compound & space group & case & method & remark & result \\
\hline
neodymium oxytelluride & P-3m1 & - & PBEsol & - & density of states within about 0.2 eV of the Fermi level 2.661 states/eV per atom; spin polarisation near the Fermi level 98.63 %; largest spin moment on one atom 2.874 μB \\
BaSrCdO$_3$ & Imm2 & - & PBEsol & - & density 6.107 g/cm³; mean distance to the nearest neighbour 2.299 Å; lattice constant a 3.578 Å; lattice constant b 4.309 Å; lattice constant c 13.60 Å; mean distance from the Cd site to its 4 nearest neighbours 2.195 Å \\
ScIn2BN4 & P3m1 & - & PBEsol & doubtful & mean electronic relative permittivity 8.562; long-wavelength refractive index (mean over directions) 2.926 \\
SrCaHf$_2$O$_6$ & P4/mmm & - & PBEsol & - & density 7.104 g/cm³; mean distance to the nearest neighbour 2.208 Å; lattice constant a 5.769 Å; lattice constant c 4.079 Å; mean distance from the Hf site to its 6 nearest neighbours 2.040 Å \\
Y2NiGa8 & P4/mmm & - & PBE & - & formation energy -0.49 eV per atom \\
CuAu-ordered Ga$_2$PAs & - & - & r²SCAN & - & volume 21.5 Å³ per atom \\
CsCl-type ruthenium aluminide & - & under biaxial strain of +0.5% in the (111) plane & PBE & - & lowest optical phonon at the zone centre (negative if imaginary) 302.4 cm⁻¹ \\
TaWGe2Si2 & C2/m & +3% biaxial strain in the (010) plane & PET-MAD-S 1.6 (machine-learned potential) & - & volume 15.3 Å³ per atom \\
Sr2Hg4TlIn & R-3m & - & PBE & - & lowest optical phonon at the zone centre (negative if imaginary) 27.82 cm⁻¹ \\
Pd6GeSi2 & P-62m & +3% biaxial strain in the (0001) plane & r2SCAN+rVV10 & - & calculated band gap 0.00 eV \\
Mo$_2$SeTe$_3$ & P3m1 & pressure: 4 GPa & rev-vdW-DF2 & - & volume 22.3 Å³ per atom \\
Ge$_2$ZrTiO$_6$ & I4mm & - & SevenNet-l3i5 (machine-learned potential) & - & volume 14.5 Å³ per atom \\
GaAlPSb & Pmm2 & - & PBEsol & without LO-TO splitting & highest zone-center phonon frequency 396 cm⁻¹ \\
lithium tetraiodoaluminate & P2$_1$/m & - & LDA & doubtful: it includes the strain energy of another functional's geometry & energy relative to the P-4m2 order -129.1 meV/atom \\
Co$_2$Cu & I4/mcm & - & MACE-MPA-0 (machine-learned potential) & without LO-TO splitting & highest zone-center phonon frequency 370 cm⁻¹ \\
Hf$_5$Zr$_5$Pt$_6$ & Amm2 & under biaxial strain of +1.5% in the (001) plane & PBEsol & - & density of states within about 0.4 eV of the Fermi level 0.980 states/eV per atom; energy relative to the unstrained cell 5.883 meV/atom; mean in-plane stress, positive in tension 3.350 GPa \\